Computed values

* reaction Ru(C6H6)(tmm)* → Ru(CH2C(CH)CH2)(C6H6)* + H* on Ru(0001) precovered with 12.6 O per nm², 1.59 nm² cell, tmm: trimethylenemethane: optB88-vdW//rev-vdW-DF2 (remark: the same calculation in rev-vdW-DF2 missed its lab check on clean surfaces' barriers; the barrier may be too low, as DFT didn't follow the whole path; any barrier to entering the layer is left out) transition-state energy referenced to the vapor-phase reactant 0.07 eV
* surface reaction N2H4(ads) → 2 NH2(ads) on Mo(110) with 2.3 preadsorbed Cp ligands per nm², A = 1.75 nm²: r²SCAN+rVV10//rev-vdW-DF2 (remark: the same calculation in rev-vdW-DF2 missed its lab check on clean surfaces' barriers; any barrier to entering the layer is left out) transition-state energy referenced to the vapor-phase reactant -1.06 eV
* SiCl3I* → SiCl2I* + Cl* on the Si-terminated Mo3Si(110) surface: rev-vdW-DF2 (remark: this method missed its lab check; DFT didn't follow the whole path) transition-state energy referenced to the vapor-phase reactant -0.63 eV
* the reaction AlH2(acac)* → AlH(acac)* + H* on Ir(111), acac: acetylacetonate: optB88-vdW//rev-vdW-DF2 (remark: the same calculation in rev-vdW-DF2 missed its lab check) transition-state energy referenced to the vapor-phase reactant -3.63 eV
* SiCl2(CH3)2* dissociation into SiCl2CH3* and CH3* on W(110): RPBE//rev-vdW-DF2 (remark: a lower path, on which other bonds change too, may exist) transition-state energy referenced to the vapor-phase reactant 1.58 eV
* reaction AlI* → Al* + I* on Al/Ni-terminated NiAl(110) precovered with 3.2 I per nm², A = 0.94 nm²: r²SCAN+rVV10//rev-vdW-DF2 (remark: the same calculation in rev-vdW-DF2 missed its lab check on clean surfaces' barriers; the barrier may be too high, as the path starts above the reactants' lowest state; any barrier to entering the layer is left out; an earlier saddle may be higher) transition-state energy referenced to the vapor-phase reactant -1.53 eV
* reaction SiH3OC(CH3)(CHC(CH3)(O))* → acac* + SiH3* on Sc/Si-terminated ScSi(010) (axes c < a < b), acac: acetylacetonate: rev-vdW-DF2 (remark: this method missed its lab check; the program warned about an electronic state; it probably has a faster way to split) transition-state energy referenced to the vapor-phase reactant -3.28 eV
* loss of one H atom from adsorbed C2H4 to the Rh(111) surface, leaving CH2CH* and H*, at a CH3C precoverage of 6.0 per nm², A = 1.01 nm²: optB88-vdW//rev-vdW-DF2 (remark: the same calculation in rev-vdW-DF2 missed its lab check on clean surfaces' barriers; any barrier to entering the layer is left out) transition-state energy referenced to the vapor-phase reactant -0.19 eV
* conversion of the SiI3OC(CH3)(CHC(CH3)(O)) adsorbate to acetylacetonate and SiI3 adspecies at the Si-terminated (011) surface of the MnP-type phase of RhSi (unit cell with b < a < c), acac: acetylacetonate: RPBE//rev-vdW-DF2 (remark: only an estimate, as no saddle converged; a reactant or product has no intact minimum; further bonds break past the saddle) transition-state energy referenced to the vapor-phase reactant 0.06 eV
* SiI3CH3(ads) → CH3(ads) + SiI3(ads) on C54-phase TiSi2(111) with Si termination: RPBE//rev-vdW-DF2 (remark: only an estimate, as no saddle converged) transition-state energy referenced to the vapor-phase reactant 1.82 eV
* Al(acac)I2* → Al(acac)I* + I* on the Al/Co-terminated CoAl(110) surface, acac: acetylacetonate: rev-vdW-DF2 (remark: this method missed its lab check; the barrier may be far too high, as the path may not begin at the reactant's lowest pose) transition-state energy referenced to the vapor-phase reactant -2.38 eV
* surface reaction Si3H8_ads → SiH3SiH2SiH2_ads + H_ads on NiSi(010) terminated by both Ni and Si atoms (axis convention b < a < c): r²SCAN+rVV10//rev-vdW-DF2 (remark: the same calculation in rev-vdW-DF2 missed its lab check; the barrier may be too low, as DFT didn't follow the whole path) transition-state energy referenced to the vapor-phase reactant -1.54 eV
* the reaction Cu(hfac)2* → Cu(CF3C(O)CC(CF3)O)(hfac)* + H* on Al-terminated θ-CuAl2(001) precovered with 0.5 hfac per nm², 1.83 nm² cell, hfac: hexafluoroacetylacetonate: r²SCAN+rVV10//rev-vdW-DF2 (remark: the same calculation in rev-vdW-DF2 missed its lab check on clean surfaces' barriers; the surface itself rearranges) transition-state energy referenced to the vapor-phase reactant -3.57 eV, transition-state destabilisation relative to the clean surface, both energies referenced to the gas (positive = less stable) 0.34 eV
* dissociation of adsorbed SiH3OC(CH3)(CHC(CH3)(O)) into adsorbed SiH2OC(CH3)(CHC(CH3)(O)) and an adsorbed H atom on the Si-terminated (111) surface of NiSi2: RPBE//rev-vdW-DF2 transition-state energy referenced to the vapor-phase reactant 0.52 eV
* reaction Pt(MeCp)(CH3)3* → Pt(MeCp)(CH3)2* + CH3* on Si-terminated PtSi(011) (axes b < a < c) precovered with 3.8 N(CH3)2 per nm², A = 1.58 nm²: RPBE//rev-vdW-DF2 transition-state energy referenced to the vapor-phase reactant 1.99 eV
* MoO2Cl2* → MoO2Cl* + Cl* on O-precovered, Si-terminated tetragonal MoSi2(112) (12.1 O/nm²), A = 1.24 nm²: optB88-vdW//rev-vdW-DF2 (remark: the same calculation in rev-vdW-DF2 missed its lab check on clean surfaces' barriers; the layer has a lower arrangement that the search missed; the saddle has no imaginary mode on a rigid slab; the surface itself rearranges; the layer rearranges into a higher form than its reference, and a lower one may exist; may include a further rebuilding of the surface; DFT didn't follow the whole path) transition-state energy referenced to the vapor-phase reactant 1.18 eV